First-principles data

We ran DFT (PBEsol) on ScTiB4 (Immm) and found that its calculated bandgap energy is 0.00 eV.

We ran hybrid DFT (HSE06) on rock salt CrC (-0.8% (110) biaxial strain) and found that its calculated bandgap energy is 0.00 eV.

When ScGaAl$_{2}$N$_{4}$ (Cmmm) (-1% (100) biaxial strain) is calculated with hybrid DFT (HSE06), the calculated bandgap energy is 3.41 eV.

We ran hybrid DFT (HSE06) on Cu2HgGeS2Te2 (C2) and found that its calculated bandgap energy is 0.75 eV.